First-principles data

At the SCAN+rVV10 level, Sb substituting for Ti in γ-TiAl (P4/mmm) (1 in 16) shows an average DOS within approximately ±0.4 eV of the Fermi level of 0.725 states/eV per atom. At the HISS+SOC level, a free-standing 2D crystal of TeAsI (P2_1/m, #11) (3 layers) shows an ionisation energy of 5.9 eV. At the r2SCAN meta-GGA level, a neutral calcium interstitial (Ca_{i}) in ordered CaSn0.75Ge0.25N2 (R-3m, #166) (32-atom cell, from the pure elements) (remark: doubtful) shows a defect formation enthalpy ΔH_f of 5.5 eV. According to HISS, nitrogen incorporated on the boron sublattice (N_{B}) in Ta2Co6B (Fm-3m, #225) (1 in 4) has a net spin magnetic moment per cell of 14.09 μ_B and a maximum atom-resolved spin moment of 1.149 μ_B. At the HISS level, Sr4IrRuO8 (Cmmm, #65) shows a maximum atom-resolved spin moment of 1.669 μ_B. According to PET-OMat-S (machine-learned potential), ordered Hg0.25Mg0.625Cd0.125Te (Pm, #6) has an E_form of -0.6 eV/atom. According to r2SCAN meta-GGA, a (010)-oriented surface of Rb2NiS2 (Immm, #71) (10.7 Å film) has an electron affinity χ of 3.5 eV. At the GGA-PBEsol level, CoTi2Si2 (P4/mbm, #127) shows a lowest q = 0 optical phonon frequency ν_opt (minus sign if imaginary) of 137.3 cm^-1. According to r2SCAN meta-GGA, a neutral Zr vacancy in Hf2Zr2N3 (P-1) (28-atom cell) has an average DOS within approximately ±0.4 eV of the Fermi level of 0.332 states/eV per atom. According to r2SCAN meta-GGA, a (10-10)-oriented surface of AuCu5 (P-62m, #189) (3.9 Å film) (remark: doubtful) has an average DOS within approximately ±0.2 eV of the Fermi level of 0.327 states/eV per atom. According to optB86b-vdW, a free-standing 2D crystal of Y2CI2 (P-3m1, #164) (3 layers) has a computed electronic band gap of 0.4 eV. According to GGA-PBEsol, a neutral vacancy on the tellurium sublattice (V_{Te}) in a sheet of NbMo2Se4Te2 (27-atom cell, from the pure elements) has a defect formation enthalpy ΔH_f of 2.0 eV. At the HISS level, B-Ta2O5 shows a computed largest energy gap near the Fermi level of 5.557 eV and a computed gap between the highest occupied and lowest unoccupied levels of 5.557 eV. Measurements on Ta2O5 (phase not stated) find a band gap of 4.0 eV (n-type). According to optPBE-vdW, hafnium incorporated on the yttrium sublattice (Hf_{Y}) in Y2Fe3Al (R-3m, #166) (1 in 8) has an average DOS within approximately ±0.4 eV of the Fermi level of 0.946 states/eV per atom, a DOS spin polarization near E_F of -19.04 %, a net spin magnetic moment per cell of 14.08 μ_B and a maximum atom-resolved spin moment of 1.534 μ_B. At the PBEsol+DMFT level, Co6Ga5Ge (Cmmm, #65) shows a computed electronic band gap of 0.0 eV. According to r2SCAN+rVV10, As substituting for S (site 1 of 2) in Zn3S2Te (Cc) (1 in 12) (remark: doubtful: the moment doesn't fit the electron count, so bands are partly filled on this k-mesh) has a net spin magnetic moment per cell of 0.889 μ_B and a maximum atom-resolved spin moment of 0.182 μ_B. At the GW (G₀W₀@r2SCAN) level, lead incorporated on the thallium sublattice (Pb_{Tl}) (site 1 of 2) in ordered Cs0.5Rb0.5TlI2 (P2/m, #10) (1 in 8) (remark: doubtful) shows a computed largest energy gap near the Fermi level of 2.230 eV. At the MS-B86bl level, W2Mo3AlN6 (P3m1, #156) shows an average DOS within approximately ±0.4 eV of the Fermi level of 0.564 states/eV per atom. According to SG4, a (100)-oriented surface of Pt8Al (I4/mmm, #139) (16.5 Å film) has a work function φ of 5.1 eV. According to r2SCAN meta-GGA, a neutral Si vacancy (next to 1 Ni, 3 Si and 3 Ti) in TiNi2Si6 (P-3m1) (36-atom cell) has an average DOS within approximately ±0.4 eV of the Fermi level of 0.298 states/eV per atom. According to r2SCAN meta-GGA, ordered BaCaSnAs0.5P1.5 (Cm, #8) has an E_form of -1.0 eV/atom. At the r2SCAN+SOC level, a neutral carbon interstitial defect (C_{i}) in Hf6VSb2 (P31m, #157) (27-atom cell, from the pure elements) (remark: doubtful: it includes the strain energy of another functional's geometry) shows a defect formation enthalpy ΔH_f of -1.1 eV. At the GGA-PBEsol level, Sr2Au2Bi (P4/mbm, #127) shows an average DOS within approximately ±0.4 eV of the Fermi level of 0.514 states/eV per atom. At the GGA-PBEsol level, phosphorus incorporated on the carbon sublattice (P_{C}) (site 1 of 2) in Ti5C4O (R-3m, #166) (1 in 16) shows a substitution energy of 1.4 eV. According to r2SCAN meta-GGA, a (110)-oriented surface of HfTiFeIr (F-43m, #216) (8.8 Å film) (remark: doubtful) has an average DOS within approximately ±0.2 eV of the Fermi level of 0.590 states/eV per atom, a DOS spin polarization near E_F of -20.09 % and a maximum atom-resolved spin moment of 1.878 μ_B. At the HSE12s level, a (10-10)-oriented surface of ZrTaAlC (P6_3mc, #186) (8.2 Å film) (remark: doubtful: it includes the strain energy of another functional's geometry) shows a surface energy of 2.8 J m⁻². At the HISS level, cobalt incorporated on the copper sublattice (Co_{Cu}) in CaNi3CuB (P6/mmm, #191) (1 in 6) shows an average DOS within approximately ±0.4 eV of the Fermi level of 0.242 states/eV per atom, a DOS spin polarization near E_F of -2.32 %, a net spin magnetic moment per cell of 2.811 μ_B and a maximum atom-resolved spin moment of 2.603 μ_B. At the HSE06 hybrid DFT level, LaAgSeSO8 (P3m1, #156) shows an average volume per atom of 16 Å^3/atom. At the r2SCAN meta-GGA level, a (10-10)-oriented film of Y6GaAs2 (about 14 Å thick (on the ordered crystal's own axes), with La for the outermost Y) shows an average DOS within approximately ±0.2 eV of the Fermi level of 1.193 states/eV per atom. According to r2SCAN meta-GGA, lutetium incorporated on the lanthanum sublattice (Lu_{La}) (site 1 of 2) in ordered LaTa0.5Nb0.5O4 (P2, #3) (1 in 4) has a length of lattice vector a of 5.245 Å, a lattice constant b of 5.632 Å, a c lattice constant of 5.436 Å, a ⟨d_NN⟩ (dopant site, 8-fold coordination) of 2.397 Å and a change in average atomic volume of -3.475 %. According to r2SCAN+SOC, a neutral zinc-on-lanthanum antisite (Zn_{La}) (14-fold site) in ordered Mg0.75Zn0.25La (P4/mmm, #123) (32-atom cell) has an average DOS within approximately ±0.4 eV of the Fermi level of 0.968 states/eV per atom. According to MACE-MPA-0 (machine-learned potential), a neutral vacancy on the oxygen sublattice (V_{O}) (site 1 of 3) in a sheet of As2O3 (20-atom cell, O-rich) has a defect formation enthalpy ΔH_f of 2.7 eV.